r2SCAN gives Mg2Ir2Ga3 (space group C2/m, monoclinic) (+2.4% biaxial strain in the (001) plane) a cell volume per atom of 17.3 A^3/atom.
HSE06 gives Sc5P4S (space group I4/mmm, tetragonal) a cell volume per atom of 18.4 A^3/atom.
HISS predicts that HfSiC2 (space group P-4m2, tetragonal) has a cell volume per atom of 12.9 A^3/atom.
HSE06 gives Ni5SnAs2 (space group Immm) a cell volume per atom of 13.3 A^3/atom.